Simulation summary

cubic BaCuZn3 in Pm-3m, No. 221
functional: HSE06 hybrid DFT
theoretical VBM–CBM gap: 0.00 eV

rhombohedral FePt in R-3m, No. 166
functional: DFT (PBEsol)
theoretical VBM–CBM gap: 0.00 eV
measured: FePt (P4/mmm): band gap = 0 eV (metallic, no gap)

triclinic C3F6 in P-1, No. 2, P = 2 GPa
functional: DD-r²SCANH
theoretical VBM–CBM gap: 9.62 eV

La2Mo2C3 in C2/m, -1.5% biaxial strain in the (100) plane
functional: r2SCAN meta-GGA
theoretical VBM–CBM gap: 0.00 eV

tetragonal Ca4Sn3O10 in I4/mmm, No. 139
functional: mBJ
theoretical VBM–CBM gap: 3.93 eV

YSeS in Cm
functional: SCAN+rVV10
theoretical VBM–CBM gap: 2.06 eV

rhombohedral In2Ga3As3Sb2 in R3m, No. 160, -0.75% [0001] uniaxial strain
functional: HSE06 hybrid DFT
theoretical VBM–CBM gap: 0.00 eV

hexagonal ScNi3Ga2 in P6_3/mmc, No. 194
functional: mTASK
theoretical VBM–CBM gap: 0.00 eV